First-principles data

With r2SCAN+D3(BJ), we obtain for a 2D slab of SnGeSe4 (C2/c) (1-layer) a VBM depth below vacuum of 6.11 eV.

With optB88-vdW, we obtain for the BaI4(100) surface (P-1) (film 17.2 angstroms in thickness) a VBM depth below vacuum of 5.88 eV.

With r2SCAN, we obtain for the LaSbO4(001) surface (C2/c) (film 6.1 angstroms in thickness) a VBM depth below vacuum of 5.81 eV.

With LDA, we obtain for a 2D slab of GeBi2S2Te2 (R3m) (1-layer) (remark: doubtful) a VBM depth below vacuum of 4.93 eV.

Calculations on a 2D slab of Mn2SnS6 (C2/m) (2 ML) with LDA yield a VBM depth below vacuum of 6.33 eV.

With r2SCAN+D4+SOC, we obtain for the AgCuO2(010) surface (P2_1/c) (film 6.5 angstroms in thickness) a VBM depth below vacuum of 5.29 eV.

With PBEsol, we obtain for the Cd5Se3Te2(100) surface (I-4m2) (film 8.8 angstroms in thickness) a VBM depth below vacuum of 5.42 eV.

Calculations on the (11-20) surface of Zn3S2Te (P3m1) (7.9 Å film) with r2SCAN yield a VBM depth below vacuum of 5.76 eV.

With HSE12, we obtain for the Ba2GeNAs(010) surface (P2_1/m) (film 8.4 angstroms in thickness) a VBM depth below vacuum of 3.14 eV.

Calculations on the TiVO4(110) surface (C222_1) (film 4.6 angstroms in thickness) with r2SCAN+D3(BJ) yield a VBM depth below vacuum of 5.99 eV.

With MS-B86bl, we obtain for the VBiO3(100) surface (Pnma) (film 11.2 angstroms in thickness) a VBM depth below vacuum of 3.68 eV.

Calculations on the (11-20) surface of 2H-YCuO2 (P63/mmc) (8.8 Å film) with PBEsol yield a VBM depth below vacuum of 3.71 eV.

With HISS+SOC, we obtain for the SrCuBiSe3(010) surface (P2_1/m) (film 4.1 angstroms in thickness) a VBM depth below vacuum of 5.42 eV.

Calculations on a 2D slab of PdGeSe4 (P2/m) (2 ML) with rVV10 yield a VBM depth below vacuum of 5.65 eV.

With LDA, we obtain for a (001) film of RbTiSe2 (about 8 Å thick (on the ordered crystal's own axes)) a VBM depth below vacuum of 4.02 eV.

With TASK, we obtain for the CdZn2SeTe2(100) surface (I-4m2) (film 6.4 angstroms in thickness) a VBM depth below vacuum of 5.39 eV.